phonons alone in PBEsol, at 300 K gives Ni$_{3}$Si in Pm$\bar{3}$m a mean free path of electrons at 300 K of 11.1 nm.
derived from perturbation theory for the dielectric response (r2SCAN) gives ZnNbOCl$_{4}$ in Cm a largest principal refractive index of 2.18 and a largest principal Born charge of Nb of 10.24 e.
evGW0 predicts that GeSiCl$_{4}$ in Amm2 has a calculated band gap of 3.99 eV.
HSE06 predicts that Cs2OsONI5 in I4mm has a calculated band gap of 2.53 eV.
r2SCAN gives LuReC$_{2}$ in P6$_{3}$/mmc a density of 13.93 g/cm³, an energy above competing phases of 91 meV/atom, a cohesive energy of 7.09 eV/atom and a states at Fermi level of 0.07 per eV per atom.
r2SCAN+D4 gives SiPBr in Pmn2$_{1}$ a calculated band gap of 2.27 eV.
HSE06 gives rock salt MnS a formation energy of -1.17 eV/atom. In experiments on MnS (Fm-3m), the formation enthalpy is -49 kcal/mol (alabandite, 298 K).
r2SCAN gives TiIrSn in F-43m a width of the hyperbolic range of photon energy of 0.00 eV, a chroma C* of 8, a lightness L* of 80, a redness a* of -4, a yellowness b* of 6 and a least plasma energy over polarisations of 3.06 eV.
r2SCAN gives Zn$_{2}$SeBr$_{2}$ in I$\bar{4}$m2 an electron effective mass of 0.25 m_e.
HSE06 gives CsBiSbF$_{7}$ in P1 a calculated least direct gap of 5.40 eV.
r2SCAN+rVV10 gives cubic Cs3Sb in Fm-3m a formation energy of -0.57 eV/atom.
r2SCAN, at 300 K with vibrations predicts that LaRe$_{4}$Ge$_{2}$ in Cmmm has a volume at 300 K with vibrations by r2SCAN of 18.28 Å³ per atom.
r2SCAN predicts that Tl$_{2}$SnAs$_{2}$Se$_{6}$ in P$\bar{3}$ has a hole mass in the heaviest direction of 1.49 mₑ, a holes' distance to the next band at their edge of 0.33 eV, an electrons' least distance to the next band, among the states near their edge of 1.10 eV and a holes' least distance to the next band, among the states near their edge of 0.06 eV.
r2SCAN gives AcTe in Fm$\bar{3}$m a phonon-limited resistivity at 300 K along the best direction in r2SCAN of 31.07 μΩ cm, a ratio of the highest to the lowest resistivity by direction in r2SCAN of 1, a phonon-limited resistivity at 77 K by Ziman's formula in r2SCAN of 7.19 μΩ cm, a rise of the phonon-limited resistivity with temperature at 300 K in r2SCAN of 0.34 % per K, a Drude lifetime of the electrons at 300 K in r2SCAN of 5.7 fs and a plasma energy in r2SCAN of 5.27 eV.
r2SCAN predicts that BaRh$_{2}$Ge$_{4}$S$_{6}$ in Pbca has a formation energy of -0.88 eV/atom.
r2SCAN+D4 gives ScOF in Pmmn a density of 3.82 g/cm³ and an energy above competing phases of 63 meV/atom.
r2SCAN+rVV10 predicts that Tl$_{2}$BaIn$_{2}$I$_{6}$ in I4/mmm has a volume of 39.6 Å³/atom.
r2SCAN predicts that BaAl$_{2}$Se$_{4}$ in Cccm (gap: G0W0, wavelength: 230, thickness: 500) has a calculated Kane energy of the transition across the least direct gap of 0.00 eV.
r2SCAN+D4 predicts that WO$_{2}$I$_{2}$ in Imm2 has a magnetic moment of 0.00 μB/atom.
phonons alone in PBEsol, at 300 K gives Zr$_{2}$Be$_{3}$Si in P$\bar{6}$m2 a mean free path of electrons at 300 K of 6.5 nm.
isotropic Eliashberg theory in PBEsol predicts that SnTa$_{2}$Se$_{4}$ in R$\bar{3}$m has a superconducting temperature by isotropic Eliashberg theory of 6.7 K.
r2SCAN predicts that Na$_{2}$NbSbO$_{6}$ in P2$_{1}$/c has a static dielectric constant of 25.5.
HSE06 gives KAuCl3 in I4/m a calculated least direct gap of 0.77 eV.
r2SCAN+rVV10 gives Y8C3I9 in C2/m a spin polarisation of the current, negative for the minority spin of 0.0 %, a root-mean-square Fermi velocity of 2.62 10⁵ m/s, a lowest plasma frequency of any direction of 0.34 eV, a resistivity times mean free path of 79.2 10⁻¹⁶ Ω m², a resistivity times mean free path, along the best axis of 31.0 10⁻¹⁶ Ω m² and a resistivity times mean free path, along the worst axis of 964.1 10⁻¹⁶ Ω m².